Calculated properties

GGA-PBEsol gives Al2 Co2 Mo1 Ni1 [#107] an enthalpy of mixing ΔH_mix from the P4/mmm end members MoNi3Al2 and MoCo3Al2 of 12.03 meV atom⁻¹, a Poisson's ratio (Voigt–Reuss–Hill average) of 0.300, a speed of sound (longitudinal, polycrystalline) of 6.666 km s⁻¹, a transverse acoustic velocity vT in polycrystalline form of 3.565 km s⁻¹ and an elastic Debye temperature θD of 520.8 K.